thermal ALD of cobalt films on Co(0001) from CoCl2, with CH3CH2OH as the second reactant, doses: 10 Pa for 2 s then 100 Pa for 10 s, with 5 s purges / a mean-field microkinetic model on optB88-vdW//rev-vdW-DF2 (worse than guessing on published processes) (remark: this model missed its lab check; growth may be false or begin too cold, as the functionals may put it too far downhill; unlimited, CVD-like growth from an endless supply of gas) / net GPC (Co, 400 °C): 1.0 atoms/nm²
CoSi2 film grown by thermal ALD from sequential Co2(CO)8 and SiH4 exposures, in that order, on Co/Si-terminated CoSi2(110), doses: 10 Pa for 2 s then 100 Pa for 10 s, with 5 s purges / a mean-field microkinetic model on RPBE//rev-vdW-DF2 (worse than guessing on published processes) (remark: this model missed its lab check; growth from the precursor alone may be false; the model has no sink for the precursor's carbon, so any that stays limits growth; self-limited growth; the amount may depend on the film's assumed reach) / net GPC (Co, 200 °C): 24 atoms/nm² / net GPC (Si, 200 °C): 48 atoms/nm² / net GPC (Co, 300 °C): 29 atoms/nm² / net GPC (Si, 300 °C): 58 atoms/nm² / net GPC (Co, 400 °C): 28 atoms/nm² / net GPC (Si, 400 °C): 56 atoms/nm²